Simulation summary

crystal	space group	case	method	WF [eV]
NiHf3Ge3	C2/m, monoclinic	(10-1) slab, no spin	r2SCAN	3.84
In4Rh2Sc5	Pbam, orthorhombic	(100) slab	r2SCAN	3.69
Ti5Si4	P41212	(100) surface	r2SCAN	4.21
MgZr2	R-3m	(10-14) surface	r2SCAN+rVV10	3.86